Calculated properties

(101)-oriented α-cristobalite SiO2 with a single-silanol surface concentration of 4.9 × 10¹⁴ cm⁻², surface O atom (bonded to H and Si, and to In of the adsorbate; donating an H bond to O; 0.1 Å below the adsorbate-free surface's top heavy atom) beside the adsorbed product of the step O-InCl2* + Sb(SiMe3)3 → O-InCl(Sb(SiMe3)2)* + SiMe3Cl (earlier: InCl3 monomer binds at O-H and loses Cl as HCl), coverage 0.61 per nm² / r²SCAN ΔSCF on r²SCAN+rVV10 geometries (remark: its lab check passed, but had no case like this; the product may have lower forms; less sure, as electrons probably drifted into a level that the hole pulls down) / O 1s BE (vs. E_vac of the adsorbate-free surface, one-point calibration to experiment) 539.14 eV / O 1s core-level shift with respect to the substrate line 1.17 eV / final-state contribution to the O 1s core-level shift relative to the substrate peak -0.12 eV
hydroxylated (001) face of monoclinic-phase HfO2 bearing 7.6 bridging OH groups per square nanometer, surface O atom (bonded to 2 Hf, and to Hf of the adsorbate; accepting an H bond from O; 0.2 Å below the adsorbate-free surface's top heavy atom) beside intact adsorbed Hf(NMe2)4, coverage 0.95 per nm² / r²SCAN ΔSCF on r²SCAN+rVV10 geometries (remark: its lab check passed, but had no case like this; at best metastable, as a reacted form is lower) / O 1s BE (vs. E_vac of the adsorbate-free surface, one-point calibration to experiment) 535.28 eV / O 1s core-level shift with respect to the substrate line -0.02 eV / initial-state contribution to the O 1s core-level shift relative to the substrate peak -0.05 eV / final-state contribution to the O 1s core-level shift relative to the substrate peak 0.03 eV